* WTiSSe3 [C2/m, monoclinic], P = 1.5 GPa: r2SCAN+D3(BJ) density of states within about 0.4 eV of the Fermi level 0.497 states/eV per atom
* Gd3SnC [Pm-3m, cubic], with the lattice vectors of Gd3SnO: DFT (PBEsol) mean distance to the nearest neighbour 2.579 Å, mean distance from the C site to its 6 nearest neighbours 2.382 Å
* Zr2PtNiSi4 [Cmc21], +0.75% biaxial strain in the (001) plane: DFT (PBEsol) calculated band gap 0.00 eV
* Ca2LaPt2PdGa3 [Amm2, orthorhombic], P = 9 GPa: r2SCAN+SOC density of states within about 0.2 eV of the Fermi level 0.516 states/eV per atom
* K2Sn2O5 [C2/m, monoclinic]: DFT (r2SCAN) mean electron effective mass 0.36 m_e
* C18H15NO2 [P2_1, monoclinic], P = 1.5 GPa: r2SCAN+D3(BJ) mean electron effective mass 2.08 m_e
* NiSiP2 [P-4m2], +1% biaxial strain in the (001) plane, other dimensions held: PBEsol+DMFT largest lasting moment of a d shell in the paramagnet 0.092 μB, largest instantaneous moment of a d shell 1.025 μB, mass enhancement of the quasiparticles 1.247
* Ti2TaMoC3 [P-1, triclinic], (010)-plane biaxial strain: +1%: PET-MAD-S 1.6 (machine-learned potential) volume 11.9 Å³/atom
* C15H15N3O2 [P-1, triclinic], P = 2 GPa: HISS mean electron effective mass 2.32 m_e
* MnPtPd2 [P4/mmm]: DFT (PBEsol) volume 14.3 Å³/atom
* C12H10Cl2HgN2O4 [P-1, triclinic]: DSH calculated band gap 5.36 eV
* ZrTiSSe3 [Pm, monoclinic], uniaxial strain ∥ [001]: +1.5%, transverse dimensions constant: r2SCAN+rVV10 mean distance to the nearest neighbour 2.537 Å, shortest distance from S to its first shell of neighbours 2.451 Å, longest distance from S to its first shell of neighbours 2.556 Å
* Fe5Ni3 [Cmmm]: DFT (PBEsol) formation energy 0.01 eV/atom
* SnHg3STe3 [P3m1], on the lattice of SnCd3STe3: DFT (PBEsol) density of states within about 0.2 eV of the Fermi level 0.078 states/eV per atom
* Na2Cd2GeSn [P-6m2]: PBEsol+SOC volume 22.9 Å³/atom
* IrGe [Pnma, orthorhombic], P = 12 GPa: SOGGA reflectance at 589 nm 42.78 %, refractive index at 589 nm 4.217, extinction coefficient at 589 nm 1.504, refractive index at 193 nm 2.795, extinction coefficient at 193 nm 2.413